Formula  Functional  Remark  Allen-Feldman thermal conductivity at 300 K [W/(m K)]  Thermal diffusivity at 300 K [mm²/s]
a-Hf0.65Al0.27Si0.08O1.865  r²SCAN+rVV10  a learned potential made the glass; this method failed its lab check; its conductivities tend to be low  0.827  0.334
a-Ga19Ge14Te67  r²SCAN+rVV10  a learned potential made the glass; this method failed its lab check; its conductivities tend to be low  0.136  0.114
a-Sb37Te63  r²SCAN+rVV10  a learned potential made the glass; this method failed its lab check; its conductivities tend to be low  0.171  0.148
a-Sb14Se15Si10Te61  r²SCAN+rVV10  a learned potential made the glass; this method failed its lab check; its conductivities tend to be low  0.132  0.115
a-La0.35Al0.33Hf0.32O1.66  r²SCAN+rVV10  a learned potential made the glass; this method failed its lab check; its conductivities tend to be low  0.760  0.330
amorphous Si51Ta31Hf18 oxide  r²SCAN+rVV10  a learned potential made the glass; this method failed its lab check; its conductivities tend to be low  0.577  0.306
a-Si0.58Mg0.34Ca0.08OxNy (N/(N+O) = 0.24)  r²SCAN+rVV10  a learned potential made the glass; this method failed its lab check; its conductivities tend to be low  1.06  0.500
a-In0.57Hf0.25Zn0.18O1.535  r²SCAN+rVV10  a learned potential made the glass; this method failed its lab check; its conductivities tend to be low  0.783  0.311
a-Si0.11C0.89 (mass density 3.146 g cm⁻³)  r²SCAN+rVV10  a learned potential made the glass; this method failed its lab check; its conductivities tend to be low  1.66  0.772
a-Zn0.67In0.2Ga0.13O1.165  r²SCAN+rVV10  a learned potential made the glass; this method failed its lab check; its conductivities tend to be low  0.770  0.292
an amorphous solid of 30.0% CaO, 10.0% Al2O3, 60.0% SiO2 by moles  r²SCAN+rVV10  a learned potential made the glass; this method failed its lab check; its conductivities tend to be low  0.871  0.436
a-Nb0.61Si0.39O2.305  r²SCAN+rVV10  a learned potential made the glass; the cells have voids; this method failed its lab check; its conductivities tend to be low  0.655  0.363
a-As27Ge9Se54Si10  r²SCAN+rVV10  a learned potential made the glass; this method failed its lab check; its conductivities tend to be low  0.141  0.109
a-Sn0.51Ga0.49O1.755  r²SCAN+rVV10  a learned potential made the glass; this method failed its lab check; its conductivities tend to be low  0.855  0.337
a-Ge32Se35Te33  r²SCAN+rVV10  a learned potential made the glass; this method failed its lab check; its conductivities tend to be low  0.132  0.108
a-Ge24Si36Te40  r²SCAN+rVV10  a learned potential made the glass; this method failed its lab check; its conductivities tend to be low  0.163  0.124